1. clean (0001) facet of Ru, reaction [C3H9OSi]* + Hf(NMe2)4 → NMe2* + [C3H9OSi]Hf(NMe2)3* (Hf(NMe2)4 = tetrakis(dimethylamido)hafnium) at a full inhibitor layer of methoxytrimethylsilane (bound by SiMe3(OMe) → SiC4H11O* + ½ H2; 2.5 per nm²), less one molecule per cell,, supercell area 1.57 nm², p$_{gas}$ = 10 Pa: transition-state theory on rev-vdW-DF2//r2SCAN+rVV10 (remark: not checked against measurements; from a constrained structure, not a true saddle; the product can fall back, so it assumes a further step that takes 1 s; with estimated vibrations) log₁₀ of the net reaction rate per surface site (s⁻¹) at 150 °C, side reactions ignored -12.6, log₁₀ of the net reaction rate per surface site (s⁻¹) at 250 °C, side reactions ignored -14.0, log₁₀ of the net reaction rate per surface site (s⁻¹) at 350 °C, side reactions ignored -15.0
2. gaseous Rh(MeCp)(C4H6), C4H6: butadiene: PBE0-D3(BJ) dipole moment 0.97 D, HOMO level -5.57 eV, calculated HOMO–LUMO gap 5.34 eV, E$_{ZPE}$ 527.0 kJ/mol, standard molar entropy at 298 K 424 J/(mol K), ω of the strongest IR band (harmonic) 820 cm⁻¹
3. (2×1)-reconstructed Si(100) surface with one Si–OH and one Si–H per dimer, all Si–OH on the same side of the row, C atom (in C12H33HfN4; bonded to 3 H and C; C-C 1.51 Å) of reacted Hf(NEtMe)4 (turned into C12H33HfN4 (with H from the slab, on O)), adsorbed at an areal density of 0.42/nm²: r2SCAN on r2SCAN+rVV10 geometries (remark: other products may be lower) Bader atomic charge q(C) in the electronic ground state -0.03 e, Q$_{Bader}$ of C (final state, incl. core-hole charge) -1.13 e, ΔN$_{Bader}$ of the adsorbate (core-hole state minus ground state, overestimates charge transfer) 0.08
4. reaction MoH(Cp)* → Mo(Cp)* + H* on Mo(321): harmonic transition-state theory on rev-vdW-DF2 (remark: this method missed its lab check on barriers) decadic logarithm of the forward rate coefficient in s⁻¹ at 200 °C 12.0, decadic logarithm of the forward rate coefficient in s⁻¹ at 300 °C 12.2, decadic logarithm of the forward rate coefficient in s⁻¹ at 400 °C 12.4, log10 of the backward rate constant in site⁻¹ s⁻¹ at 300 °C and unit coverages 11.4
5. amorphous InGaZnO$_{4}$ generated with a cooling rate of 3 K/ps, O atom (bonded to 2 In and 2 Ga; to 2 In and 1 Ga without the defect; 3.41 Å from the defect) at an O vacancy holding one H (charge +1; as H on metal; the missing O was bonded to 2 Ga and 1 Zn; nearest metals Ga at 1.8 Å, Ga at 2.0 Å, Zn at 2.7 Å, Zn at 2.9 Å and Zn at 3.2 Å): r2SCAN (remark: such values missed their lab check; a learned potential made the glass) oxygen-17 quadrupolar coupling C_Q -2.32 MHz, EFG tensor asymmetry 0.79
6. Ti substitutional at the W site of freestanding single-layer 2H-WS$_{2}$: r2SCAN+rVV10 (remark: a lower bound, as the guest's own compounds aren't counted; not checked against measurements) formation enthalpy of the neutral defect, ΔH$_{f}$(q = 0), W-rich, Ti chemical potential set by hcp Ti -0.48 eV, formation enthalpy of the neutral defect, ΔH$_{f}$(q = 0), S-rich, Ti chemical potential set by hcp Ti -3.03 eV
7. gaseous WCl4Br⁻, anion of: bromotetrachlorotungsten: ωB97M-V//ωB97X-D3(BJ) GS spin multiplicity 3
8. antipolar o-HfO$_{2}$ (Pbca) with Si substituted at 6.25% of the cation sites, in-plane lattice fixed to the polar phase's (111) plane at +3% biaxial strain, most stable orientation of this phase, one Hf$_{30}$Si$_{2}$O$_{64}$ special quasirandom structure: PBEsol (remark: not checked against measurements) calculated band gap (counting any defect levels) 3.79 eV
9. unsupported (201) nanosheet comprising 7 cationic layers of antipolar Pbca-ZrO$_{2}$, Miller indices referred to a 10.1 × 5.3 × 5.1 Å cell, clean surface: LDA on r2SCAN+rVV10 geometries (remark: not checked against measurements) surface energy σ (mean of both faces) 1.68 J/m², total energy relative to the bulk m-phase (P21/c) 589.8 meV per cation, energy of the uncleaved crystal above the bulk monoclinic phase (space group P21/c) 26.4 meV per cation, magnitude of the vacuum-level offset between the two faces 0.00 eV
10. reaction Ni(EtCp)2(g) + 4 SiH3Cl(g) → NiSi2(s) + 2 cyclo[C(CCH2)CHCHCHCH](g) + 2 SiCl2(g) + 9 H2(g): RPBE//rev-vdW-DF2 (remark: this method missed its lab check, putting depositions too far uphill) electronic energy of reaction 6.28 eV, free energy of reaction, ΔG$_{r}$, at 200 °C and a partial pressure of 1 bar for each gas 0.41 eV, free energy of reaction, ΔG$_{r}$, at 300 °C and a partial pressure of 1 bar for each gas -0.59 eV, free energy of reaction, ΔG$_{r}$, at 400 °C and a partial pressure of 1 bar for each gas -1.61 eV
11. Cu (space group Fm-3m), Sb on Cu's site at the coherent twin boundary on (111): RPBE on r2SCAN geometries (remark: not checked against measurements) E$_{seg}$ at the site nearest the fault plane, negative for binding -0.062 eV
12. 2×1-reconstructed Si$_{0.5}$Ge$_{0.5}$(100) surface, one H per dimer atom, etch step (*Si)GeH3 + H(g) → *Si• + GeH4(g) (H• breaking the last Ge-Si back bond, from the Ge side; once the site has reacted with 2 H2), 1.22 nm² cell, Ge site starting with 1.53, 1.53 and 1.54 Å bonds to H and one 2.39 Å bond to Si: r2SCAN+rVV10 (remark: this method missed its lab check on barriers; no saddle was found; one random arrangement of the alloy; semilocal DFT tends to lower or remove radicals' barriers) E$_{a}$ from the initial state of the path 0.00 eV, overall barrier including desorption (largest rise from any state to a later one) 0.25 eV